MgCdZn2Si2O8 [C2] by GGA-PBEsol => ΔE_mix vs. I212121 CdZnSiO4 and I212121 MgZnSiO4 11.32 meV atom⁻¹